Calculated properties

Task: estimate the GGA-PBEsol result for a (100)-oriented orthorhombic PtNiSi$_2$ surface in Pmn2$_1$ (7.0 Å film) (remark: doubtful: it includes the strain energy of another functional's geometry).
Answer: surface energy 1.90 J/m2

Q: What does r2SCAN+rVV10 give for the (100) surface of Y2Ni2Ge in Immm (6.1 Å film) (remark: doubtful: it includes the strain energy of another functional's geometry)?
A: The surface energy is 1.65 J/m2.

Q: What does GGA-PBEsol give for a (110)-oriented B2 CoFe surface (6.0 Å film)?
A: The surface energy is 2.69 J/m2.

Q: What does rev-vdW-DF2 give for a (100)-oriented tetragonal STO surface (5.5 Å film) (remark: doubtful: it includes the strain energy of another functional's geometry)?
A: The surface energy is 1.19 J/m2.